Task: estimate the ωB97M-V//ωB97X-D3(BJ) result for the pre-reactive complex for gas-phase ligand exchange between IrCl(CO)3 and Al(CH3)3 to form Ir(CH3)(CO)3 and Al(CH3)2Cl (singlet) (remark: not checked against measurements).
Answer: enthalpy minus the summed enthalpies of the isolated reactants, all at 298 K -56.2 kJ/mol

Task: estimate the ωB97M-V//ωB97X-D3(BJ) result for an intermediate of the gas-phase ligand exchange Ir(MeCp)(chd) + AlH3 → IrH(chd) + AlH2(MeCp) (singlet, with both the old and the new bonds; chd: 1,3-cyclohexadiene) (remark: not checked against measurements).
Answer: enthalpy minus the summed enthalpies of the isolated reactants, all at 298 K -85.3 kJ/mol

Q: What does r2SCAN-D4//ωB97X-D3(BJ) give for the reactant complex of the gas-phase reaction WCl5 + Si(OH)(OSiH3)3 → W(OSi(OSiH3)3)Cl4 + HCl (doublet; second reactant: a molecular model of a lone silanol; surface modeled: silica) (remark: not checked against measurements; strong spin-orbit coupling is left out)?
A: The enthalpy minus the summed enthalpies of the isolated reactants, all at 298 K is -78.6 kJ/mol.

Q: What does PW6B95-D3(BJ)//ωB97X-D3(BJ) (ωB97X-V for some structures) give for the post-reaction complex of the ligand exchange MoOCl4 + AlH3 → MoH(O)Cl3 + AlH2Cl in the gas phase (singlet) (remark: not checked against measurements)?
A: The enthalpy minus the summed enthalpies of the isolated reactants, all at 298 K is -204.7 kJ/mol.

Q: What does PW6B95-D3(BJ)//ωB97X-D3(BJ) give for the prereaction complex for gas-phase formation of RuH(OH)(CO)3 from Ru(CO)3 and H2O by oxidative addition (OA) (singlet) (remark: not checked against measurements)?
A: The enthalpy minus the summed enthalpies of the isolated reactants, all at 298 K is -88.6 kJ/mol.

Task: estimate the PBE0-D3(BJ)//ωB97X-D3(BJ) result for the HfCl4···SiF2 reactant complex on the gas-phase insertion pathway to Hf(SiClF2)Cl3 (singlet) (remark: not checked against measurements).
Answer: enthalpy minus the summed enthalpies of the isolated reactants, all at 298 K -37.6 kJ/mol

Task: estimate the r2SCAN-D4//ωB97X-D3(BJ) result for the reactant complex of the gas-phase reaction MoCl5 + Si(NH2)(OSiH3)3 → Mo(NHSi(OSiH3)3)Cl4 + HCl (doublet; second reactant: a molecular model of an amino group on oxide; surface modeled: silicon oxynitride) (remark: not checked against measurements).
Answer: enthalpy minus the summed enthalpies of the isolated reactants, all at 298 K -95.4 kJ/mol

Task: estimate the ωB97M-V//ωB97X-D3(BJ) result for the pre-reactive complex for the silylation reaction CuCl + Si2Cl6 → Cu(SiCl3) + SiCl4 in the gas phase (singlet) (remark: not checked against measurements).
Answer: enthalpy minus the summed enthalpies of the isolated reactants, all at 298 K -76.3 kJ/mol

Q: What does ωB97M-V//ωB97X-D3(BJ) give for the reactant complex of the gas-phase abstraction CuI + H → Cu + HI (doublet) (remark: not checked against measurements)?
A: The enthalpy minus the summed enthalpies of the isolated reactants, all at 298 K is -114.2 kJ/mol.

Task: estimate the ωB97M-V//ωB97X-D3(BJ) result for the exit-channel complex of the protolysis IrF6(g) + HI(g) → IrF5I(g) + HF(g) (quartet) (remark: not checked against measurements; strong spin-orbit coupling is left out).
Answer: enthalpy minus the summed enthalpies of the isolated reactants, all at 298 K -127.0 kJ/mol

Q: What does r2SCAN-D4//ωB97X-D3(BJ) give for the product complex of the gas-phase reaction MoF6 + Si(OH)(NH2)3 → Mo(OSi(NH2)3)F5 + HF (singlet; second reactant: a molecular model of a silanol on nitride; surface modeled: silicon nitride) (remark: not checked against measurements)?
A: The enthalpy minus the summed enthalpies of the isolated reactants, all at 298 K is -76.8 kJ/mol.

Task: estimate the PW6B95-D3(BJ)//ωB97X-D3(BJ) result for the reactant complex of the gas-phase ligand exchange SiH3N(CH3)2 + Zn(C2H5)2 → SiH3CH2CH3 + Zn(N(CH3)2)(C2H5) (singlet) (remark: not checked against measurements).
Answer: enthalpy minus the summed enthalpies of the isolated reactants, all at 298 K -25.7 kJ/mol

Q: What does PBE0-D3(BJ)//ωB97X-D3(BJ) give for the post-reaction complex of the ligand exchange SiF4 + Al(CH3)2Cl → SiClF3 + Al(CH3)2F in the gas phase (singlet) (remark: not checked against measurements)?
A: The enthalpy minus the summed enthalpies of the isolated reactants, all at 298 K is 6.8 kJ/mol.

Task: estimate the PBE0-D3(BJ)//ωB97X-D3(BJ) result for the prereaction complex for gas-phase formation of RhHClI(PF3) from RhCl(PF3) and HI by oxidative addition (OA) (triplet) (remark: not checked against measurements).
Answer: enthalpy minus the summed enthalpies of the isolated reactants, all at 298 K -54.4 kJ/mol

Task: estimate the r2SCAN-D4//ωB97X-D3(BJ) result for the post-reaction complex of the ligand exchange MoO2F2 + Al(C2H5)3 → MoO2(C2H5)F + Al(C2H5)2F in the gas phase (singlet) (remark: not checked against measurements).
Answer: enthalpy minus the summed enthalpies of the isolated reactants, all at 298 K -208.3 kJ/mol

Q: What does ωB97M-V//ωB97X-D3(BJ) give for the reactant complex of the gas-phase oxidative addition Rh(C2H4)(acac) + NH3 → RhH(C2H4)(acac)(NH2) (singlet; acac: acetylacetonate) (remark: not checked against measurements)?
A: The enthalpy minus the summed enthalpies of the isolated reactants, all at 298 K is -143.8 kJ/mol.

Q: What does ωB97M-V//ωB97X-D3(BJ) give for the product complex of the gas-phase silylation CoCp(CO)2 + SiH4 → Co(SiH3)(CO)2 + CpH (singlet) (remark: not checked against measurements)?
A: The enthalpy minus the summed enthalpies of the isolated reactants, all at 298 K is 17.3 kJ/mol.

Q: What does PBE0-D3(BJ)//ωB97X-D3(BJ) give for the reactant complex of the gas-phase protolysis ZnCl2 + HN(CH3)2 → Zn(N(CH3)2)Cl + HCl (singlet) (remark: not checked against measurements)?
A: The enthalpy minus the summed enthalpies of the isolated reactants, all at 298 K is -108.0 kJ/mol.

Q: What does r2SCAN-D4//ωB97X-D3(BJ) give for the reactant complex of the gas-phase abstraction Ir(MeCp)(cod) + OH → Ir(cyclo[C(CH2)CHCHCHCH])(cod) + H2O (doublet; cod: 1,5-cyclooctadiene) (remark: not checked against measurements)?
A: The enthalpy minus the summed enthalpies of the isolated reactants, all at 298 K is -88.4 kJ/mol.

Q: What does PBE0-D3(BJ)//ωB97X-D3(BJ) give for the post-reaction complex of the ligand exchange WOF4 + Si2H6 → WH(O)F3 + SiH3SiH2F in the gas phase (singlet) (remark: not checked against measurements)?
A: The enthalpy minus the summed enthalpies of the isolated reactants, all at 298 K is -10.4 kJ/mol.

Task: estimate the r2SCAN-D4//ωB97X-D3(BJ) result for the reactant complex of the gas-phase ligand exchange Al(CH3CH(CH3)O)(CH3)2 + SiH3N(CH3)2 → Al(CH3CH(CH3)O)(N(CH3)2)(CH3) + SiH3CH3 (singlet) (remark: not checked against measurements).
Answer: enthalpy minus the summed enthalpies of the isolated reactants, all at 298 K -107.6 kJ/mol

Task: estimate the ωB97M-V//ωB97X-D3(BJ) result for an intermediate of the gas-phase ligand exchange Ni(CH2CHCH2)Cp + AlI3 → NiCpI + Al(CH2CHCH2)I2 (singlet, with both the old and the new bonds) (remark: not checked against measurements).
Answer: enthalpy minus the summed enthalpies of the isolated reactants, all at 298 K -93.1 kJ/mol

Q: What does PBE0-D3(BJ)//ωB97X-D3(BJ) give for the prereaction complex for gas-phase formation of PtH(CH3O)Cl2(CO) from PtCl2(CO) and CH3OH by oxidative addition (OA) (singlet) (remark: not checked against measurements)?
A: The enthalpy minus the summed enthalpies of the isolated reactants, all at 298 K is -143.2 kJ/mol.

Q: What does PW6B95-D3(BJ)//ωB97X-D3(BJ) give for the NbBr5···SiCl2 reactant complex on the gas-phase insertion pathway to Nb(SiBrCl2)Br4 (singlet) (remark: not checked against measurements)?
A: The enthalpy minus the summed enthalpies of the isolated reactants, all at 298 K is -74.2 kJ/mol.